Within HSE06, trigonal Be₅Hg₃S₇Se (space group P3m1) (biaxial ε∥ = +2.4%, (10-10) plane) is found to have a c-axis lattice parameter of 25.82 angstrom, a density of 5.170 g/cm3, an average nearest-neighbor distance of 2.227 angstrom, a minimum first-shell coordination distance d_min of Hg of 2.494 angstrom, a longest Hg–X distance (X = first-shell neighbor) of 2.551 angstrom and an out-of-plane strain normal to (10-10) of -1.850 %. C22H10Cl4N2 (space group P-1) (at 2 GPa) was studied in rVV10, where its CBM effective mass equals 1.43 m_e.